Formula & Space group & System & Theory & Remark & ⁷⁵As hyperfine principal component A$_1$ (ordered by increasing magnitude) [MHz] & Intermediate-magnitude principal value of the ⁷⁵As hyperfine tensor [MHz] & Largest-magnitude principal value of the ⁷⁵As hyperfine tensor [MHz] \\
\hline
zinc-blende GaAs & F-43m & N on As's site next to a vacancy of Ga, charge -1, spin 1, about Cs symmetry, nucleus: As with 3 Ga at 2.44 to 2.47 Å, 3.61 Å from the atom with the most spin & HSE06 & the isotropic part lacks core polarization; in a test radical the isotropic part was over 25% off the all-electron value & 224 & 227 & 362 \\